DFT results

Compound; Symmetry; Theory; Energy separation between the two highest valence bands [eV]
cubic CaSc2O4 (calcium scandate); Fd-3m, no. 227; r²SCAN; 0.00
C15H11ClLiN3O4; P-1; r2SCAN+rVV10; 0.18
triclinic C14H18ClN3O4; P-1, no. 2; r2SCAN+rVV10; 0.14
rhombohedral Br3InTl2; R-3c, no. 167; r2SCAN+rVV10; 0.93
tetragonal ordered SrZr0.5Ti0.5O3; P4mm, no. 99; r²SCAN; 0.01
monoclinic BrCdHSe; C2/m, no. 12; r2SCAN+rVV10; 0.31
pirquitasite (silver zinc tin sulfide); I-4, no. 82; r²SCAN; 0.14
monoclinic Be2CsF8Tl; C2/m, no. 12; r²SCAN; 0.00
monoclinic Cl6PdSe2; C2/c, no. 15; r2SCAN+rVV10; 0.00
SrTh(PO4)2; C2; r²SCAN; 0.18
Ag2PS3; P21/c; r²SCAN; 0.00
CoAlO3; R-3; r2SCAN+U; 0.00